First-principles data

Within HSE06-D3(BJ)//r2SCAN+rVV10, the reaction Hf* + F* + H2(g) → HfH* + HF(g) at a top Hf atom (originally bonded to 6 F; already out on the surface, 6.3 Å from its lattice site) on HfO$_2$($\bar{1}$11) (monoclinic, fluorinated surface, 18.3 F/nm²) (reconstructed surface, 1.31 nm² cell) (remark: not checked against measurements; the surface has many rebuilt forms, and lower ones may exist; the surface is metastable, as it has a lower form) is found to have a reaction energy of the ligand's uptake of 2.09 eV. Within r2SCAN+rVV10, the reaction Ga(acac)2* + F* + Hacac(g) → Ga(acac)3* + HF(g) at a top Ga atom (originally bonded to 6 F) on hexacoordinate site on the (01$\bar{1}$2) face of GaF$_3$ (surface unit cell of 2.01 nm²) (remark: not checked against measurements; a state may be metastable) is found to have a reaction energy of the ligand's uptake of 1.23 eV.